Calculated properties

Compound & Symmetry & System & Functional & Remark & Result & experimental value \\
\hline
HgAs₂ & Pna2₁, orthorhombic & - & DFT (PBEsol) & doubtful: two programs disagree under PBEsol & hole conductivity effective mass (directional harmonic mean) 0.476 m₀ & - \\
rhombohedral double perovskite TaBiBa₂O₆ & - & uniaxially strained by -2.4% along [11-20] & DFT (PBEsol) & doubtful: the cells may differ in a second way, such as a distortion that only some of them made, so their differences needn't come from the stated change & hole conductivity effective mass (directional harmonic mean) 0.417 m₀; ΔE vs. the undeformed cell -0.029 meV/atom; uniaxial stress (tension positive) -1.329 GPa & - \\
Bi₂UO₆ & P-3m1, trigonal & - & mTASK & - & hole conductivity effective mass (directional harmonic mean) 1.351 m₀ & - \\
SnCdNaKS₄ & I-4, tetragonal & +2.25% [100]/[001] shear strain & LAK & - & hole conductivity effective mass (directional harmonic mean) 0.997 m₀ & - \\
Zn₃MgS₄ & P3m1, trigonal & - & r2SCAN+D4 & - & hole conductivity effective mass (directional harmonic mean) 0.539 m₀ & - \\
CsInMo2O8 & P-3m1 & +2.4% uniaxial strain along [11-20] & DFT (PBEsol) & doubtful & hole conductivity effective mass (directional harmonic mean) 3.656 m₀ & - \\
Sn₂Ti₃S₃Se₇ & P3m1, trigonal & - & r2SCAN+rVV10 & doubtful: the gap is so narrow that the bands may be inverted & hole conductivity effective mass (directional harmonic mean) 1.214 m₀ & - \\
NbLiO₂ & P6₃/mmc, hexagonal & - & DFT (PBEsol) & - & hole conductivity effective mass (directional harmonic mean) 0.637 m₀ & - \\
NaSrGeNbO6 & F-43m & - & BEEF-vdW & doubtful & hole conductivity effective mass (directional harmonic mean) 1.439 m₀ & - \\
SnGeO₃ & P-31m, trigonal & - & rev-vdW-DF2 & doubtful & hole conductivity effective mass (directional harmonic mean) 2.309 m₀ & - \\
C₂Br₃N & P2₁/c, monoclinic & at p = 1.5 GPa & r2SCAN+D3(BJ)-ATM & doubtful & hole conductivity effective mass (directional harmonic mean) 2.637 m₀ & - \\
rhombohedral Se & R-3, rhombohedral & at p = 3 GPa & PBEsol+D3+SOC & - & hole conductivity effective mass (directional harmonic mean) 1.485 m₀ & Se (trigonal, P3121) at ambient pressure: hole mass = 1.4 m_e (density-of-states) \\
YRbCl₂Br₂ & R3m, rhombohedral & - & DFT (PBEsol) & - & hole conductivity effective mass (directional harmonic mean) 1.177 m₀ & - \\
AlAgGeS₄ & I-4, tetragonal & +2% axial strain along [001] at fixed cross-section & DFT (PBEsol) & - & hole conductivity effective mass (directional harmonic mean) 1.293 m₀; median energy of optical excitations 5.447 eV; ΔE vs. the undeformed cell 1.356 meV/atom; uniaxial stress (tension positive) 1.164 GPa & - \\
Be2AlGaSi2P6 & P1 & - & r2SCAN meta-GGA & - & hole conductivity effective mass (directional harmonic mean) 0.393 m₀ & - \\
M'-YTaO4 & P2/c & +1.2% shear strain between [010] and [001] & optB88-vdW & - & hole conductivity effective mass (directional harmonic mean) 1.984 m₀ & - \\
AlIn₂PAs₂ & Pm, monoclinic & - & r2SCAN meta-GGA & - & hole conductivity effective mass (directional harmonic mean) 0.160 m₀; median energy of optical excitations 4.349 eV & - \\
Ag₂SbGaTe₄ & C2, monoclinic & - & DFT (PBEsol) & doubtful: it relaxed to a cell whose proportions differ from the given one's by over 8% & hole conductivity effective mass (directional harmonic mean) 0.447 m₀ & - \\
SnGe2SiO8 & P-4 & - & DFT (PBEsol) & doubtful & hole conductivity effective mass (directional harmonic mean) 4.211 m₀ & - \\
Cd₃MgS₂Se₂ & R3m, rhombohedral & - & BLYP & - & hole conductivity effective mass (directional harmonic mean) 0.348 m₀ & - \\
NbZnAgO₄ & C2, monoclinic & C2 atomic arrangement & DFT (PBEsol) & doubtful & hole conductivity effective mass (directional harmonic mean) 3.498 m₀ & - \\
InAl5As3Sb3 & P3m1 & - & MS1 & - & hole conductivity effective mass (directional harmonic mean) 0.232 m₀ & - \\
Cu2CdSiS2Se2 & C2 & - & DFT (PBEsol) & - & hole conductivity effective mass (directional harmonic mean) 0.331 m₀; GH 28.10 GPa; isotropic Young's modulus in the Voigt–Reuss–Hill (VRH) scheme 75.18 GPa; VRH Poisson's ratio 0.338; vL (polycrystal) 4.776 km/s & - \\
Cu₂BeF₄ & I-42m, tetragonal & - & SCAN & doubtful & hole conductivity effective mass (directional harmonic mean) 4.399 m₀ & - \\
Y2ScGaN4 & C2/m & - & DFT (PBEsol) & - & hole conductivity effective mass (directional harmonic mean) 0.477 m₀; GH 91.41 GPa; isotropic Young's modulus in the Voigt–Reuss–Hill (VRH) scheme 234.4 GPa; VRH Poisson's ratio 0.282; vL (polycrystal) 7.179 km/s & - \\
PtS₂Cl₆ & P-1, triclinic & - & r2SCAN+rVV10 & doubtful & hole conductivity effective mass (directional harmonic mean) 1.719 m₀ & - \\
AlBa₂GeP & P2₁/m, monoclinic & - & rSCAN & - & hole conductivity effective mass (directional harmonic mean) 0.246 m₀ & - \\
In2ScAl2N5 & I-4m2 & on the lattice of In2GaAl2N5 & r2SCAN meta-GGA & - & hole conductivity effective mass (directional harmonic mean) 0.872 m₀ & - \\
Nb₄Li₄SO₇ & Cm, monoclinic & (001) in-plane biaxial strain of +0.75% & DFT (PBEsol) & - & hole conductivity effective mass (directional harmonic mean) 0.691 m₀; ΔE vs. the undeformed cell 0.920 meV/atom; mean in-plane normal stress in the tension-positive convention 2.281 GPa & - \\
Zn₂SSe & Cm, monoclinic & uniaxially strained by -0.5% along [100] & MS2 & - & hole conductivity effective mass (directional harmonic mean) 0.386 m₀ & - \\
Zn₂In₂O₅ & P-3m1, trigonal & - & r2SCAN+rVV10 & - & hole conductivity effective mass (directional harmonic mean) 1.679 m₀ & - \\
C₁₀H₈N₂S₂ & P2₁/c, monoclinic & at p = 4.5 GPa & r2SCAN+rVV10 & - & hole conductivity effective mass (directional harmonic mean) 1.122 m₀ & - \\